Calculations on Ag7 Sb1 Te6 (space group R3) with HSE06 hybrid DFT yield a theoretical E_g of 0.00 eV.